Simulation summary

Compound & System & Functional & Remark & Result \\
\hline
amorphous Ga-Zn oxide (Ga:Zn = 2:1) & O atom (bonded to 2 Ga and 1 Zn; 3.53 Å from the defect) at interstitial H (charge +1; as a hydroxyl; nearest metals Ga at 2.3 Å, Ga at 2.4 Å, Ga at 2.6 Å, Ga at 3.3 Å and Ga at 3.3 Å) & LAK on r2SCAN geometries & such values missed their lab check; a learned potential made the glass & ¹⁷O NMR quadrupolar coupling parameter C_Q 4.29 MHz \\
amorphous In-Ga-O with In:Ga = 1:5 & O atom (bonded to 3 Ga; 3.56 Å from the defect) at interstitial H (charge +1; as a hydroxyl; nearest metals Ga at 2.3 Å, Ga at 2.5 Å, Ga at 2.6 Å, Ga at 3.0 Å and Ga at 3.2 Å) & HSE06 on r2SCAN geometries & such values missed their lab check; a learned potential made the glass & ¹⁷O NMR quadrupolar coupling parameter C_Q 5.77 MHz \\
amorphous multicomponent oxide with In, Ga and Zn cations in a mole ratio of 1:4:1 & O atom (bonded to 3 Ga; to 1 In and 2 Ga without the defect; 2.79 Å from the defect) at interstitial H (charge -1; as a hydroxyl; nearest metals Ga at 2.3 Å, Ga at 2.5 Å, Ga at 2.5 Å, Ga at 2.6 Å and Ga at 2.7 Å) & HSE06 on r2SCAN geometries & such values missed their lab check; a learned potential made the glass; it may ionize in a larger cell; metals trap two of the electrons, and in HSE06 such forms are almost never as stable as charge +1 & ¹⁷O NMR quadrupolar coupling parameter C_Q 5.69 MHz \\
a-InGaZnO₄ & O atom (bonded to 1 In, 1 Ga and 2 Zn; 2.68 Å from the defect) at an O vacancy with one H 2.1 Å away (charge -1; as H on metal; the missing O was bonded to 1 Ga and 2 Zn; the metals nearest to the vacant site are Zn at 1.4 Å, Ga at 1.6 Å, Zn at 2.8 Å, Zn at 3.4 Å and Zn at 3.6 Å) & r2SCAN meta-GGA & such values missed their lab check; a learned potential made the glass; metals trap two of the electrons, and in HSE06 such forms are almost never as stable as charge +1 & ¹⁷O NMR quadrupolar coupling parameter C_Q 4.25 MHz; quadrupolar asymmetry 0.86 \\
amorphous In-Ga-Zn oxide (In:Ga:Zn = 2:1:2) & O atom (bonded to 1 In, 1 Ga and 2 Zn; 2.72 Å from the defect) at interstitial H (charge -1; as H on metal; nearest metals Zn at 1.7 Å, Ga at 2.0 Å, Zn at 2.0 Å, Ga at 3.1 Å and Zn at 3.2 Å) & LAK on r2SCAN geometries & such values missed their lab check; a learned potential made the glass; usually not the lowest form at this charge & ¹⁷O NMR quadrupolar coupling parameter C_Q -2.54 MHz \\
amorphous Ga-Zn-O with Ga:Zn = 5:1 & O atom (bonded to 2 Ga and 1 Zn at 1.82 to 2.06 Å), non-defective cell, melt-quench realization 3 & HSE06 on r2SCAN geometries & such values missed their lab check; a learned potential made the glass & ¹⁷O NMR quadrupolar coupling parameter C_Q 5.73 MHz \\
amorphous In-Ga-Zn oxide (In:Ga:Zn = 1:1:2) & O atom (bonded to 2 In and 2 Zn; 3.87 Å from the defect) at an O vacancy holding two H (charge +2; as one H on metal and a hydroxyl; the missing O was bonded to 2 In and 2 Zn; nearest metals Zn at 1.9 Å, In at 2.2 Å, In at 2.5 Å, Zn at 2.6 Å and Ga at 3.3 Å) & LAK on r2SCAN geometries & such values missed their lab check; a learned potential made the glass & ¹⁷O NMR quadrupolar coupling parameter C_Q -2.11 MHz \\
amorphous multicomponent oxide with In, Ga and Zn cations in a mole ratio of 5:1:3 & O atom (bonded to 3 In and 1 Zn; 3.86 Å from the defect) at an O vacancy holding two H (charge +2; as one H on metal and a hydroxyl; the missing O was bonded to 2 In, 1 Ga and 1 Zn; nearest metals In at 2.2 Å, Zn at 2.2 Å, In at 2.3 Å, Ga at 2.3 Å and In at 3.4 Å) & LAK on r2SCAN geometries & such values missed their lab check; a learned potential made the glass & ¹⁷O NMR quadrupolar coupling parameter C_Q -2.68 MHz \\
amorphous In-Ga-O with In:Ga = 2:1 & O atom (bonded to 2 In and 1 Ga; 3.77 Å from the defect) at an O vacancy (charge 0; the missing O was bonded to 2 In and 2 Ga; nearest metals Ga at 1.6 Å, Ga at 1.7 Å, In at 2.6 Å, In at 2.8 Å and Ga at 3.4 Å) & r2SCAN meta-GGA & such values missed their lab check; a learned potential made the glass; includes a lasting rearrangement of the glass & ¹⁷O NMR quadrupolar coupling parameter C_Q 5.13 MHz; quadrupolar asymmetry 0.22 \\
amorphous In-Ga-Zn oxide (In:Ga:Zn = 1:2:1) & O atom (bonded to 2 In and 1 Ga at 1.85 to 2.11 Å), defect-free, quenched sample 6 & HSE06 on r2SCAN geometries & such values missed their lab check; a learned potential made the glass & ¹⁷O NMR quadrupolar coupling parameter C_Q 3.79 MHz \\
amorphous In-Ga-O with In:Ga = 1:2 & O atom (bonded to 3 Ga; 2.59 Å from the defect) at an O vacancy holding one H (charge -1; as H on metal; the missing O was bonded to 1 In and 2 Ga; nearest metals Ga at 1.6 Å, In at 1.7 Å, Ga at 2.1 Å, Ga at 3.2 Å and Ga at 3.8 Å) & HSE06 on r2SCAN geometries & such values missed their lab check; a learned potential made the glass; metals trap two of the electrons, and in HSE06 such forms are almost never as stable as charge +1 & ¹⁷O NMR quadrupolar coupling parameter C_Q 5.47 MHz \\
amorphous multicomponent oxide with In, Ga and Zn cations in a mole ratio of 1:3:6 & O atom (neighbours Ga at 1.84 Å (which has 4 O), Zn at 1.93 Å (4 O), In at 2.21 Å (6 O); 3.0 Å from the defect) at an O vacancy (charge +2; the missing O was bonded to 1 Ga and 3 Zn; nearest metals Zn at 2.0 Å, Zn at 2.0 Å, Ga at 2.2 Å, Zn at 2.8 Å and Ga at 3.0 Å) & r2SCAN meta-GGA & such values missed their lab check; a learned potential made the glass; includes a lasting rearrangement of the glass; the sign means little, as η is near 1 & ¹⁷O NMR quadrupolar coupling parameter C_Q -3.67 MHz; quadrupolar asymmetry 0.98 \\
amorphous In-Ga-O with In:Ga = 3:1 & O atom (neighbours Ga at 1.93 Å (which has 5 O), In at 2.12 Å (6 O), In at 2.16 Å (6 O), In at 2.33 Å (5 O); 2.7 Å from the defect) at an O vacancy holding one H (charge +1; as H on metal; the missing O was bonded to 3 In and 1 Ga; nearest metals In at 2.1 Å, Ga at 2.2 Å, In at 2.2 Å, In at 2.5 Å and In at 3.4 Å) & r2SCAN meta-GGA & such values missed their lab check; a learned potential made the glass & ¹⁷O NMR quadrupolar coupling parameter C_Q 1.90 MHz; quadrupolar asymmetry 0.15 \\
amorphous In-Zn-O with In:Zn = 5:1 & O atom (bonded to 4 In; 3.45 Å from the defect) at an O vacancy (charge +2; the missing O was bonded to 3 In; nearest metals In at 1.9 Å, In at 2.0 Å, In at 2.2 Å, In at 3.7 Å and In at 3.9 Å) & LAK on r2SCAN geometries & such values missed their lab check; a learned potential made the glass & ¹⁷O NMR quadrupolar coupling parameter C_Q 2.52 MHz \\
amorphous Ga-Zn-O with Ga:Zn = 1:1 & O atom (bonded to 1 Ga and 2 Zn; 2.35 Å from the defect) at an O vacancy holding one H (charge -1; as H on metal; the missing O was bonded to 2 Ga and 2 Zn; nearest metals Ga at 1.7 Å, Zn at 2.1 Å, Ga at 2.3 Å, Zn at 2.4 Å and Zn at 2.8 Å) & HSE06 on r2SCAN geometries & such values missed their lab check; a learned potential made the glass; it may ionize in a larger cell; metals trap two of the electrons & ¹⁷O NMR quadrupolar coupling parameter C_Q 4.76 MHz \\
a-In₂O₃ & O atom (bonded to 3 In; 2.70 Å from the defect) at interstitial H (charge -1; as H on metal; nearest metals In at 1.9 Å, In at 2.8 Å, In at 2.8 Å, In at 3.1 Å and In at 3.5 Å) & r2SCAN meta-GGA & such values missed their lab check; a learned potential made the glass; usually not the lowest form at this charge & ¹⁷O NMR quadrupolar coupling parameter C_Q 5.77 MHz; quadrupolar asymmetry 0.41 \\
amorphous multicomponent oxide with In, Ga and Zn cations in a mole ratio of 2:3:1 & O atom (bonded to 2 In and 2 Zn; 3.98 Å from the defect) at an O vacancy holding one H (charge -1; as H on metal; the missing O was bonded to 1 In, 2 Ga and 1 Zn; nearest metals In at 1.6 Å, Ga at 2.0 Å, Ga at 2.1 Å, Zn at 2.7 Å and Ga at 3.5 Å) & r2SCAN meta-GGA & such values missed their lab check; a learned potential made the glass; it may ionize in a larger cell; metals trap two of the electrons, and in HSE06 such forms are almost never as stable as charge +1 & ¹⁷O NMR quadrupolar coupling parameter C_Q 1.16 MHz; quadrupolar asymmetry 0.02 \\
amorphous In-Zn-O with In:Zn = 1:1 & O atom (bonded to 4 In at 2.14 to 2.39 Å), non-defective cell, melt-quench realization 7 & r2SCAN meta-GGA & such values missed their lab check; a learned potential made the glass & ¹⁷O NMR quadrupolar coupling parameter C_Q 2.26 MHz; quadrupolar asymmetry 0.13 \\
amorphous multicomponent oxide with In, Ga and Zn cations in a mole ratio of 3:2:1 & O atom (neighbours In at 2.02 Å (which has 4 O), In at 2.07 Å (5 O), In at 2.19 Å (5 O); 2.58 Å from the defect) at an O vacancy (charge +2; the missing O was bonded to 4 In; nearest metals In at 2.3 Å, In at 2.5 Å, In at 2.6 Å, In at 2.9 Å and In at 3.2 Å) & LAK on r2SCAN geometries & such values missed their lab check; a learned potential made the glass & ¹⁷O NMR quadrupolar coupling parameter C_Q 5.70 MHz; quadrupolar asymmetry 0.34 \\
amorphous multicomponent oxide with In, Ga and Zn cations in a mole ratio of 10:1:1 & O atom (bonded to 2 In and 1 Zn; 3.60 Å from the defect) at an O vacancy holding one H (charge +1; as H on metal; the missing O was bonded to 2 In and 1 Ga; nearest metals In at 1.8 Å, In at 2.2 Å, Ga at 2.8 Å, In at 3.2 Å and In at 3.6 Å) & HSE06 on r2SCAN geometries & such values missed their lab check; a learned potential made the glass & ¹⁷O NMR quadrupolar coupling parameter C_Q 4.49 MHz \\
amorphous Ga-Zn-O with Ga:Zn = 1:2 & O atom (neighbours Zn at 1.95 Å (which has 4 O), Zn at 2.00 Å (4 O), Ga at 2.04 Å (4 O), Zn at 2.05 Å (4 O); 2.57 Å from the defect) at interstitial H (charge -1; as H on metal; nearest metals Ga at 1.7 Å, Zn at 1.7 Å, Ga at 2.6 Å, Zn at 2.9 Å and Zn at 3.3 Å) & HSE06 on r2SCAN geometries & such values missed their lab check; a learned potential made the glass; usually not the lowest form at this charge & ¹⁷O NMR quadrupolar coupling parameter C_Q 2.90 MHz; quadrupolar asymmetry 0.40 \\
amorphous In-Ga-Zn oxide (In:Ga:Zn = 3:1:1) & O atom (bonded to 1 In, 1 Ga and 1 Zn; 3.45 Å from the defect) at interstitial H (charge -1; as H on metal; nearest metals Zn at 1.6 Å, In at 2.0 Å, In at 2.7 Å, Ga at 3.1 Å and In at 3.4 Å) & HSE06 on r2SCAN geometries & such values missed their lab check; a learned potential made the glass; usually not the lowest form at this charge & ¹⁷O NMR quadrupolar coupling parameter C_Q 5.56 MHz \\
amorphous In-Zn-O with In:Zn = 2:1 & O atom (bonded to 2 In and 1 Zn at 1.89 to 2.21 Å), non-defective cell, melt-quench realization 6 & HSE06 on r2SCAN geometries & such values missed their lab check; a learned potential made the glass & ¹⁷O NMR quadrupolar coupling parameter C_Q 4.71 MHz \\
a-Ga₂O₃ & O atom (bonded to 3 Ga at 1.83 to 1.91 Å) (the 5th highest in coupling of 5 such), non-defective cell, melt-quench realization 5 & HSE06 on r2SCAN geometries & such values missed their lab check; a learned potential made the glass & ¹⁷O NMR quadrupolar coupling parameter C_Q 5.76 MHz \\